Simulation summary

Ag<sub>2</sub>BiF<sub>5</sub> (Pnma, no. 62) | r2SCAN shifted to the HSE06 gap with spin–orbit coupling | RI (long-wavelength limit): 1.84 | high-frequency relative permittivity: 3.37 | refractive index at a wavelength of 589 nm: 1.87 | birefringence in the long-wavelength limit: 0.018 | birefringence at a wavelength of 589 nm: 0.021 | ν<sub>d</sub>: 32
Cl<sub>5</sub>Cs<sub>4</sub>Ga (I4, no. 79) | r2SCAN+rVV10 | NN Ga–Cl separation: 2.45 Å | NN Cs–Cl separation: 3.40 Å
CsS<sub>3</sub>Ta (Pnma, no. 62) | r2SCAN+rVV10 | avg. Bader vol. (Cs): 36.5 Å^3 | avg. Bader vol. (Ta): 12.8 Å^3 | avg. Bader vol. (S): 31.6 Å^3
BaZnBe2F8 (C2/m) | r2SCAN with spin–orbit coupling | spin-orbit-induced spin splitting in the valence band: 0.00 meV | spin-splitting parameter α of the valence band: 0.00 eV Å | conduction-band spin splitting: 0.00 meV | spin-splitting parameter α of the conduction band: 0.00 eV Å
InLaMgSe<sub>3</sub> (Cmcm, no. 63) | r2SCAN+rVV10 | distance to the convex hull: 161 meV atom⁻¹ | atomization energy per atom: 4.22 eV atom⁻¹ | ρ: 4.83 g/cm³
C24H28N4O4 (P-1) | r2SCAN+rVV10 | NN C–H separation: 1.08 Å | NN O–N separation: 1.26 Å | NN C–N separation: 1.28 Å | NN C–C separation: 1.39 Å
MoS<sub>2</sub>Se<sub>4</sub>W<sub>2</sub> (P3m1, no. 156) | r2SCAN+rVV10 | density of states effective mass for electrons: 1.1 m0 | effective conduction band density of states (300 K): 3e+19 per cm³ | spacing of the two lowest CBs: 0.61 eV | effective mass (holes): 0.91 m0 | effective hole mass for density of states calculations: 0.96 m0 | valence band effective density of states N<sub>v</sub> at 300 K: 2.4e+19 per cm³
BaCl<sub>2</sub>·H<sub>2</sub>O (Pnma, no. 62) | r2SCAN shifted to the HSE06 gap | RI (long-wavelength limit): 1.69 | high-frequency relative permittivity: 2.84 | refractive index at a wavelength of 589 nm: 1.71 | birefringence in the long-wavelength limit: 0.003 | birefringence at a wavelength of 589 nm: 0.002 | ν<sub>d</sub>: 48
In<sub>4</sub>Pd<sub>2</sub>Zn (R-3m, no. 166) | r²SCAN | imaginary dielectric function ε<sub>2</sub> (interband only) at 0.5 eV: 69 | imaginary dielectric function ε<sub>2</sub> (interband only) at 0.75 eV: 57 | imaginary dielectric function ε<sub>2</sub> (interband only) at 1 eV: 33 | imaginary dielectric function ε<sub>2</sub> (interband only) at 1.25 eV: 21 | imaginary dielectric function ε<sub>2</sub> (interband only) at 1.5 eV: 20 | imaginary dielectric function ε<sub>2</sub> (interband only) at 2 eV: 12
Nb<sub>3</sub>TaZr (Cmcm, no. 63) | r²SCAN | intraband plasma frequency: 6.13 eV | Fermi velocity v<sub>F</sub> (rms): 4.14 ×10⁵ m/s | interconnect figure of merit ρλ: 5.86 ×10⁻¹⁶ Ω m² | minimum plasma energy ħω_p: 4.89 eV | largest intraband plasma frequency: 6.70 eV | resistivity scaling figure of merit ρλ for the best axis: 4.90 ×10⁻¹⁶ Ω m²
Pt12CuSn3 (P4/mmm) | r²SCAN | imaginary dielectric function ε<sub>2</sub> (interband only) at 0.5 eV: 50 | imaginary dielectric function ε<sub>2</sub> (interband only) at 0.75 eV: 29 | imaginary dielectric function ε<sub>2</sub> (interband only) at 1 eV: 32 | imaginary dielectric function ε<sub>2</sub> (interband only) at 1.25 eV: 39 | imaginary dielectric function ε<sub>2</sub> (interband only) at 1.5 eV: 47 | imaginary dielectric function ε<sub>2</sub> (interband only) at 2 eV: 33
Ba<sub>4</sub>CoO<sub>12</sub>Os<sub>2</sub> (R-3m, no. 166) | r2SCAN+U | DOS at E<sub>F</sub> with SOC: 0.28 per eV per atom
AuLaNi<sub>2</sub> (Pmma, no. 51) | r²SCAN | V/N: 17.8 Å³ per atom
Ni<sub>4</sub>Sn<sub>2</sub>Y (I4/mcm, no. 140) | r²SCAN | imaginary dielectric function ε<sub>2</sub> (interband only) at 0.5 eV: 49 | imaginary dielectric function ε<sub>2</sub> (interband only) at 0.75 eV: 34 | imaginary dielectric function ε<sub>2</sub> (interband only) at 1 eV: 25 | imaginary dielectric function ε<sub>2</sub> (interband only) at 1.25 eV: 23 | imaginary dielectric function ε<sub>2</sub> (interband only) at 1.5 eV: 21 | imaginary dielectric function ε<sub>2</sub> (interband only) at 2 eV: 14
MgNb<sub>4</sub>S<sub>8</sub> (P6<sub>3</sub>/mmc, no. 194) | r²SCAN | ΔE<sub>f</sub>: -1.38 eV atom⁻¹
CaO<sub>4</sub>Ti<sub>2</sub> (Cmcm, no. 63) | r²SCAN | average titanium spin moment with its induced spin polarisation included: 0.75 Bohr magnetons
In<sub>2</sub>ScY (Pmmm, no. 47) | r²SCAN | average yttrium spin moment with its induced spin polarisation included: 0.41 Bohr magnetons | average scandium spin moment with its induced spin polarisation included: 0.40 Bohr magnetons
Cu<sub>2</sub>PdPtSc<sub>4</sub> (R-3m, no. 166) | r²SCAN | DOS at E<sub>F</sub> with SOC: 0.62 per eV per atom
Al<sub>4</sub>AuCa (Cmcm, no. 63) | r²SCAN | average Bader charge of Ca: 1.31 e | average Bader charge of Au: -3.64 e | average Bader charge of Al: 0.58 e
Si<sub>2</sub>SnY<sub>6</sub> (Immm, no. 71) | r²SCAN | average Bader charge of Y: 1.09 e | average Bader charge of Sn: -2.49 e | average Bader charge of Si: -2.03 e
Co5RhS8 (F-43m) | r2SCAN shifted to the HSE06 gap | optical absorption coefficient for vertical transitions at a wavelength of 589 nm: 82 per μm | ideal solar conversion efficiency of a 0.5 micron thick PV cell without phonon-assisted absorption: 14.3 %
CoPtS<sub>4</sub> (P2/m, no. 10) | r2SCAN+rVV10 | NN Co–S separation: 2.25 Å | NN Pt–S separation: 2.37 Å
Ga<sub>4</sub>Ru<sub>4</sub>Sr<sub>3</sub> (I-43m, no. 217) | r²SCAN (remark: metallic, and in good metals electrons carry most of the heat) | ratio of bulk to shear moduli (K/G): 2.10 | longitudinal sound velocity: 4.64 km s⁻¹ | transverse sound velocity: 2.50 km s⁻¹ | average sound velocity: 2.79 km s⁻¹ | θ<sub>D</sub>: 300 K | glass limit of κ<sub>lat</sub>: 0.70 W/(m K)
La<sub>2</sub>Pt<sub>4</sub>ScSn<sub>3</sub> (P-4m2, no. 115) | r²SCAN | La-5d N(E<sub>F</sub>) per eV per La atom: 1.16 | La-4f N(E<sub>F</sub>) per eV per La atom: 0.11 | Sc-3d N(E<sub>F</sub>) per eV per Sc atom: 1.23 | Pt-5d N(E<sub>F</sub>) per eV per Pt atom: 0.34 | Sn-5s N(E<sub>F</sub>) per eV per Sn atom: 0.033 | Sn-5p N(E<sub>F</sub>) per eV per Sn atom: 0.53
K2VCl4F2 (C2/m) | r2SCAN+U+rVV10 | potassium 3p occupation number per atom: 6.0 | occupied K 3p band center relative to the valence band maximum: -11.42 eV | vanadium 3d occupation number per atom: 3.0 | occupied V 3d band center relative to the valence band maximum: -2.93 eV | chlorine 3p occupation number per atom: 5.5 | occupied Cl 3p band center relative to the valence band maximum: -1.54 eV
K2SnS6O21 (P-3) | r²SCAN | density of states effective mass for electrons: 2.7 m0 | effective conduction band density of states (300 K): 1.1e+20 per cm³ | spacing of the two lowest CBs: 0.04 eV | effective hole mass for density of states calculations: 19 m0 | valence band effective density of states N<sub>v</sub> at 300 K: 2.1e+21 per cm³ | energy separation between the two highest valence bands: 0.00 eV
Hf<sub>3</sub>Pd<sub>4</sub>Sc (Pm, no. 6) | r²SCAN | K<sub>0</sub>: 143 GPa
Ba<sub>6</sub>Bi<sub>2</sub>PS (P2<sub>1</sub>/c, no. 14) | r2SCAN+rVV10 | V/N: 42.0 Å³ per atom
Ag<sub>2</sub>BiPSr<sub>2</sub> (P3m1, no. 156) | r2SCAN+rVV10 | NN Ag–P separation: 2.69 Å | NN Ag–Bi separation: 2.70 Å | NN Sr–P separation: 3.32 Å | NN Sr–Ag separation: 3.33 Å
Ce<sub>6</sub>Mg<sub>23</sub>Si (Fm-3m, no. 225) | r²SCAN | imaginary dielectric function ε<sub>2</sub> (interband only) at 3 eV: 11 | imaginary dielectric function ε<sub>2</sub> (interband only) at 5 eV: 2.9
BaCaPd2Ga2 (P-3m1) | r²SCAN | imaginary dielectric function ε<sub>2</sub> (interband only) at 3 eV: 5.1 | imaginary dielectric function ε<sub>2</sub> (interband only) at 5 eV: 4.1
Na2Cu(NO3)4 (P21/c) | HSE06 | computed E<sub>g</sub>: 4.02 eV